[GGA-PBE] Mn2FeCo [P4mm], +1.5% equibiaxial strain in (110): magnetic moment = 1.7 μB per atom